Simulation summary

| formula | functional | result |
|---|---|---|
| SiHMe2(OiPr), 210 °C | B3LYP-D3(BJ) saddle energies with OrbMol vibrations in transition-state theory and a hole-coating simulation | log10 of the exposure required to coat the hole, in Pa·s 11.1; log₁₀ of the slower surface's fractional coverage θ_slow -4.29 |
| Me2Sn(NMe2)(NEt2) at 200 °C | B3LYP-D3(BJ) saddle energies with OrbMol vibrations in transition-state theory and a hole-coating simulation | log10 of the exposure required to coat the hole, in Pa·s 1.52 |
| (dimethylamino)triethyltin at 350 °C | B3LYP-D3(BJ) saddle energies with OrbMol vibrations in transition-state theory and a hole-coating simulation | log10 of the exposure required to coat the hole, in Pa·s 1.56; log₁₀ of the slower surface's fractional coverage θ_slow -2.49 |
| germyldimethylamine at a process temperature of 100 °C | B3LYP-D3(BJ) saddle energies with OrbMol vibrations in transition-state theory and a hole-coating simulation | log10 of the exposure required to coat the hole, in Pa·s 3.09; log₁₀ of the slower surface's fractional coverage θ_slow -9.18 |
| SnMe(NMe2)2(N1CCC1), 200 °C | B3LYP-D3(BJ) saddle energies with OrbMol vibrations in transition-state theory and a hole-coating simulation | log10 of the exposure required to coat the hole, in Pa·s 1.53; log₁₀ of the slower surface's fractional coverage θ_slow -3.67 |
| trimethyl(methylamino)germane at 150 °C | B3LYP-D3(BJ) saddle energies with OrbMol vibrations in transition-state theory and a hole-coating simulation | log10 of the exposure required to coat the hole, in Pa·s 4.50; log₁₀ of the slower surface's fractional coverage θ_slow -10.2 |
| (dimethylamino)dimethylsilane at 120 °C | B3LYP-D3(BJ) saddle energies with OrbMol vibrations in transition-state theory and a hole-coating simulation | log10 of the exposure required to coat the hole, in Pa·s 4.82; log₁₀ of the slower surface's fractional coverage θ_slow -9.66 |